Simulation summary

With GFN1-xTB (tight binding), we obtain for CoNi₃Si₈ (space group Pmmm, orthorhombic) (+2% equibiaxial strain in (001)) a V/N of 14.8 A^3/atom.